DFT results

[ωB97M-V//ωB97X-D3(BJ)] gaseous WO⁺, cation of: tungsten monoxide: spin multiplicity of the ground state = 4
[r2SCAN+rVV10] Mo(110) with its terrace covered by 5.4 Cl per nm², etch step *MoOCl3 + *Cl → MoOCl4(g) (the Mo is an adatom, and takes Cl from the terrace), 1.12 nm² cell (remark: not checked against measurements; the saddle may be that of another motion): activation energy barrier = 0.89 eV, activation energy of the reverse reaction, measured from the adsorbed products = 0.07 eV, overall barrier including desorption (largest rise from any state to a later one) = 6.34 eV
[r2SCAN on HSE06 geometries] zincite (ZnO), vacancy-In pair (v_Zn–In_Zn), charge +1, spin 1, about Cs symmetry, nucleus: O with 4 Zn at 1.95 to 1.98 Å, 3.01 Å from the atom with the most spin, mean of 2 alike: ¹⁷O quadrupole coupling constant = -0.69 MHz, atomic spin population (Voronoi partitioning) = 0.049 electrons
[DFT-r2SCAN] a-InGaZnO (In:Ga:Zn = 4:2:3), O atom (bonded to 2 In and 2 Zn; 2.51 Å from the defect) at interstitial H (charge +1; as a hydroxyl; nearest metals Ga at 2.4 Å, Zn at 2.5 Å, In at 2.5 Å, Zn at 2.7 Å and In at 2.7 Å) (remark: not checked against measurements; a learned potential made the glass; without the cell's charged background, about 0.2 eV higher per unit of positive charge; with the core hole its sign may differ): initial-state O 1s core-level binding energy shift relative to the O average in the defect-free film = 0.15 eV, ΔEB(O 1s, initial state) with respect to the same site in the defect-free cell = 0.22 eV
[DFT-PBEsol] rock-salt TaC (space group Fm-3m), vacancy-O pair (v_C–O_C), in the lowest form on its migration path (remark: not checked against measurements): lowest eigenvalue of the elastic dipole tensor (positive for lattice expansion) = -2.4 eV, second-largest principal component of the elastic dipole tensor (positive if the defect expands the lattice) = -1.5 eV, largest principal value of the elastic dipole tensor (positive for lattice expansion) = -1.3 eV
[transition-state theory on ωB97M-V//r2SCAN+rVV10] amorphous Si₃N₄ with 4.3 NH₂ and 4.3 NH per 100 Å² of surface, reaction N-H* + HfCl4 → N-HfCl3* + HCl at a full inhibitor layer of HCOOH (bound by HCOOH + NH2* → CHO2* + NH3; 4.3 per nm²), 1.16 nm² cell, gas at 10 Pa (remark: not checked against measurements; its edge-sharing tetrahedra may be unusually reactive; one patch of a glass that a learned potential made; the slab has a lower form; with estimated vibrations): log10 of the net turnover frequency in s⁻¹ at 150 °C, neglecting competing reactions = -10.7, log10 of the net turnover frequency in s⁻¹ at 250 °C, neglecting competing reactions = -6.1, log10 of the net turnover frequency in s⁻¹ at 350 °C, neglecting competing reactions = -3.1
[HSE06 ΔSCF on r2SCAN+rVV10 geometries] α-cristobalite SiO₂(101) with 4.9 Q³ silanols/nm², C atom (in C6H15HfN2; bonded to 2 H, N and C) of the adsorbed product of the step O-Hf(NEtMe)3* → O-Hf(NEtMe)(NMeCHMe)* + HNEtMe (earlier: Hf(NEtMe)4 binds at O-H and loses NEtMe as HNEtMe), coverage 0.61 per nm² (remark: its lab check passed, but had no case like this; the product may have lower forms): C 1s binding energy (referenced to the vacuum level of the adsorbate-free surface, calibrated to one measured line) = 290.83 eV
[RPBE//rev-vdW-DF2] CHCHCH on the Si-terminated PtSi(011) surface (axes b < a < c) (remark: the same calculation in rev-vdW-DF2 missed its lab check): formation energy w.r.t. CH₄(g) + H₂(g) = 3.72 eV
[transition-state theory on optB88-vdW//r2SCAN+rVV10] a-MoO₃ with 4.1 OH/nm² (Mo native oxide model), reaction [C2H3O2]* + Ru(tmm)(CO)3 → [C2H3O2]Ru(tmm)(CO)2* + CO (Ru(tmm)(CO)3 = tricarbonyl(trimethylenemethane)ruthenium) at a full inhibitor layer of acetic acid (bound by AcOH + OH* → C2H3O2* + H2O; 4.1 per nm²), 1.46 nm² cell, gas at 10 Pa (remark: not checked against measurements; a structure isn't fully relaxed; from a constrained structure, not a true saddle; one patch of a glass that a learned potential made; the reference layer relaxed to a lower form; with estimated vibrations): decadic logarithm of the rate coefficient in s⁻¹ for reaction out of the adsorbed state at 250 °C = -4.1
[DFT-r2SCAN] diamond cubic Si, Au at a substitutional site, in its lowest form at each charge (remark: the spin is unsure): charge-state transition level (0/1-) referenced to the VBM = 0.46 eV, pressure coefficient of ε(0/-1) − EV = -2 meV/GPa, pressure derivative of the (0/-1) level depth below the conduction-band minimum = -16 meV/GPa; vs observed: Si (Fd-3m): defect level above the valence band 0.57 eV (for Au, acceptor (0/-))
[RPBE//rev-vdW-DF2] the reaction CH3C* → CH2C* + H* on Co(0001) (remark: not checked against measurements): reaction energy with each species adsorbed separately = 0.34 eV
[HSE06 (relaxed in HSE06) + transition-state theory with r2SCAN prefactors] amorphous InGaZnO₄ with an O vacancy, quenched at a rate of 270 K/ps, mean over samples (remark: a learned potential made the glass; not checked against measurements): activation energy of the defect diffusion coefficient, charge +2, 100–400 °C = 1.43 eV